Within DFT (PBEsol), ScGaO3 [R32] (remark: doubtful: it includes the strain energy of another functional's geometry) is found to have a formation energy per atom of -2.73 eV atom⁻¹.
Within DFT (PBEsol), Sn₂SiGe₃ [No. 8] is found to have a formation energy per atom of 0.05 eV atom⁻¹.
A free-standing 2D crystal of cadmium titanium chloride (CdTiCl₆) [No. 5] (thickness 1 layer) was studied in DFT (LDA) (remark: doubtful: it includes the strain energy of another functional's geometry), where its formation energy per atom equals -1.52 eV atom⁻¹.
Within SevenNet-l3i5 (machine-learned potential), GeSnO₄ [No. 5] is found to have a formation energy per atom of -1.44 eV atom⁻¹.
Within DFT (r2SCAN), potassium barium strontium antimonide (K₅BaSrSb₃) [No. 119] is found to have a formation energy per atom of -0.78 eV atom⁻¹.
A free-standing 2D crystal of hafnium zirconium tantalum selenide (HfZrTaSe₆) [No. 149] (thickness 1 layer) was studied in PET-MAD-S 1.6 (machine-learned potential) (remark: doubtful: it includes the strain energy of another functional's geometry), where its formation energy per atom equals -1.29 eV atom⁻¹.
Within DFT (PBE), CdI2-type hafnium diselenide (remark: doubtful: it includes the strain energy of another functional's geometry) is found to have a formation energy per atom of -1.35 eV atom⁻¹.
tungsten molybdenum selenide (WMo₃Se₈) [No. 25] was studied in rev-vdW-DF2, where its formation energy per atom equals -0.63 eV atom⁻¹.
Within DFT (PBE), fct CoPt is found to have a formation energy per atom of -0.09 eV atom⁻¹.
Within MACE-MPA-0 (machine-learned potential), LaGe₂NbO₈ [No. 119] is found to have a formation energy per atom of -2.37 eV atom⁻¹.
indium gallium phosphide (InGa₄P₅) [No. 8] was studied in PET-MAD-S 1.6 (machine-learned potential), where its formation energy per atom equals -0.48 eV atom⁻¹.
Experimentally, AlN (P63mc) has a formation enthalpy of -76.47 kcal/mol, or -1.658 eV/atom (single crystal, 298.15 K, direct nitridation calorimetry). wurtzite aluminum nitride [No. 186] was studied in DFT (LDA), where its formation energy per atom equals -1.74 eV atom⁻¹.
Within SevenNet-0+D3(BJ) (machine-learned potential), rubidium aluminum gallium oxide (Rb₄AlGa₃O₈) [No. 115] is found to have a formation energy per atom of -2.02 eV atom⁻¹.
Within SCAN, Cs2AgAuI3Cl3 [Fmm2] (remark: doubtful: it includes the strain energy of another functional's geometry) is found to have a formation energy per atom of -1.13 eV atom⁻¹.
Within MACE-MPA-0 (machine-learned potential), intermetallic Cr₂CoAl [No. 216] is found to have a formation energy per atom of -0.12 eV atom⁻¹.
Within MACE-MPA-0+D3(BJ) (machine-learned potential), indium aluminum gallium nitride (In₂Al₃Ga₅N₁₀) [No. 6] is found to have a formation energy per atom of -0.43 eV atom⁻¹.
Within PET-OMat-S (machine-learned potential), Ge₃C [No. 187] is found to have a formation energy per atom of 0.56 eV atom⁻¹.
Within DFT (LDA), Ge₅Si₉ [No. 5] is found to have a formation energy per atom of 0.02 eV atom⁻¹.
Sr2ZrRuO6 [I4/m] was studied in MS2 (remark: doubtful: it includes the strain energy of another functional's geometry), where its formation energy per atom equals -2.75 eV atom⁻¹.
A free-standing 2D crystal of magnesium zinc bromide (MgZnBr₄) [No. 10] (thickness 1 layer) was studied in PBE+D3(BJ), where its formation energy per atom equals -1.33 eV atom⁻¹.
GaAl₂BP₄ [No. 6] was studied in DFT (PBEsol) (remark: doubtful: it includes the strain energy of another functional's geometry), where its formation energy per atom equals -0.33 eV atom⁻¹.
MoSeTe [No. 160] was studied in DFT (LDA) (remark: doubtful: it includes the strain energy of another functional's geometry), where its formation energy per atom equals -0.49 eV atom⁻¹.
intermetallic Pd₁₂InPb₃ [No. 229] was studied in DFT (PBE), where its formation energy per atom equals -0.29 eV atom⁻¹.
silver niobium sulfide (Ag₃NbS₄) [No. 215] was studied in DFT (r2SCAN), where its formation energy per atom equals -0.58 eV atom⁻¹.